* Ag₉Cu(110) (P4/m), 9.0 Å thick: PBEsol (remark: doubtful: the cell, or its vacuum, may be too small for this result) vacuum work function 4.4 eV
* ScAsS(100) (P4/nmm), 9.1 Å thick: SCAN+rVV10 vacuum work function 5.1 eV